Compound, Space group, Case, Functional, Result
ordered Hg0.25Cd0.75Te, I-42m, "Er-on-Hg substitution (Er_Hg), at the chemical potential limit most favorable to the defect", r2SCAN+rVV10 with HSE06 band edges, ΔE_f(q = +1) with the Fermi energy at the VBM 0.46 eV; ΔE_f(q = 0) with the Fermi energy at the VBM 1.60 eV
LaBi3Te6, P21/m, "Te-on-Bi antisite (Te_Bi), at (0.96, 0.25, 0.7) on a 2e lattice site", r2SCAN+rVV10 with HSE06 band edges, "zero-phonon energy for hole capture at a centre of charge 0 0.58 eV; reorganization energy for hole capture by the q = 0 defect 0.24 eV; mean energy of the phonons coupled to hole capture by a centre of charge 0 11 meV; HR factor S, lower limit (h⁺ capture, charge state 0) 21.5; classical barrier for nonradiative hole capture in charge state 0 0.13 eV; free-to-bound emission peak (radiative hole capture, initial q = 0) 0.35 eV"